Simulation summary

| Compound | System | Method | Remark | Result |
|---|---|---|---|---|
| amorphous SiO₂ with 4.1 OH/nm² | tricarbonyl(trimethylenemethane)ruthenium adsorbed on a full inhibitor layer of (tert-butyl)(dimethylamino)dimethylsilane (bound by SiMe2(tBu)(NMe2) + H* → SiC6H15* + C2H7N; 2.1 per nm²), surface cell area 1.45 nm² | transition-state theory on HSE06-D3(BJ)//r2SCAN+rVV10 | not checked against measurements; one patch of a glass that a learned potential made; the slab has a lower form; with estimated vibrations | activation energy for molecular desorption from the Arrhenius equation at 250 °C 0.57 eV; log10(k_des/s⁻¹) for molecular desorption at 150 °C 10.7; log10(k_des/s⁻¹) for molecular desorption at 250 °C 12.0; log10(k_des/s⁻¹) for molecular desorption at 350 °C 12.9 |
| amorphous InGaZnO₄ with 6.9 OH/nm² | band of the bend of OH bonded to Ga (the higher in wavenumber of 2 such; one mode per cell), 1.2 nm² surface cell | DFT (PBEsol) | such values missed their lab check in r2SCAN+rVV10; one small patch, and a learned potential made the glass | harmonic frequency 1016 cm^-1 |